DFT-PBEsol gives a (001) film of Ni4ZnO5 (about 7 Å thick ({110} on the underlying cubic axes), with Mn for the outermost Ni) an E_vac − EF of 3.84 eV. DFT (r2SCAN) predicts that AgAl(100) (space group P4/nmm, #129) (5.7 Å film) has an E_vac − EF of 4.17 eV. v2-sregTM predicts that a (11-20) surface slab of InGaTe (about 8 Å thick, with Sc for the outermost In) has an E_vac − EF of 4.63 eV. DFT-PBEsol predicts that the (100) surface of Ti5Te (space group Cmmm) (8.1 Å film) has an E_vac − EF of 3.97 eV. DFT-PBEsol predicts that Zr2VFe3(10-10) (space group P63/mmc, #194) (13.0 Å film) (remark: doubtful) has an E_vac − EF of 3.63 eV. DFT (r2SCAN) gives ZrTi5(10-10) (space group P-62m, #189) (8.9 Å film) an E_vac − EF of 3.23 eV. hybrid DFT (HSE06) gives a (10-10) surface slab of RuCoCu (about 9 Å thick) (remark: doubtful) an E_vac − EF of 4.36 eV. r2SCAN+D3(BJ)-ATM predicts that Sc4AsS3(100) (space group I4/mmm, #139) (7.8 Å film) has an E_vac − EF of 2.96 eV. DFT-PBEsol predicts that the (11-20) surface of YNi4GaAl2 (space group R-3m) (6.0 Å film) has an E_vac − EF of 4.50 eV. r2SCAN+rVV10 predicts that ordered Hf0.2Ti0.8C(110) (space group I4/mmm, #139) (8.7 Å film) has an E_vac − EF of 4.39 eV. hybrid DFT (HSE06) gives a (110) surface slab of Zr2NbAg (about 7 Å thick, with Li for the outermost Ag) an E_vac − EF of 4.12 eV. HISS predicts that Mn5FeCo6(010) (space group Cmmm, #65) (17.9 Å film) (remark: doubtful: the cells may be in different spin or electronic states, so their differences needn't come from the stated change) has an E_vac − EF of 4.11 eV. DFT (r2SCAN) predicts that Au3CuIn(110) (space group P21/c, #14) (8.7 Å film) has an E_vac − EF of 4.69 eV. DFT-PBEsol predicts that TiW6(11-20) (space group R-3, #148) (17.6 Å film) has an E_vac − EF of 4.60 eV. DFT-PBEsol gives the (11-20) surface of MgYPt2Si2 (space group P-3m1) (6.3 Å film) an E_vac − EF of 4.31 eV. r2SCAN+SOC predicts that YHfP2(11-20) (space group R-3m, #166) (5.7 Å film) has an E_vac − EF of 3.76 eV. DFT-PBEsol gives Ta6Ru5Rh(110) (space group C2/m, #12) (8.1 Å film) an E_vac − EF of 4.32 eV. DFT (LDA) predicts that Ta2PtPd4(100) (space group C2/m, #12) (13.3 Å film) has an E_vac − EF of 4.54 eV. vdW-DF-cx predicts that Zr2CoGe(001) (space group P21/m, #11) (13.7 Å film) has an E_vac − EF of 2.56 eV. DFT-PBEsol predicts that IrNi(100) (space group I41/amd, #141) (5.4 Å film) has an E_vac − EF of 5.45 eV. r2SCAN+rVV10 predicts that AgIn5(110) (space group P4/mmm, #123) (9.2 Å film) has an E_vac − EF of 4.12 eV. DFT (r2SCAN) predicts that Ti3CrN4(11-20) (space group R-3m, #166) (4.5 Å film) (remark: doubtful) has an E_vac − EF of 3.80 eV. hybrid DFT (HSE06) predicts that Zr3CoGe2(001) (space group Pnma, #62) (15.6 Å film) has an E_vac − EF of 4.09 eV. DFT (r2SCAN) predicts that the (001) surface of Fe5Ni6Ge (space group Immm) (15.7 Å film) has an E_vac − EF of 4.62 eV.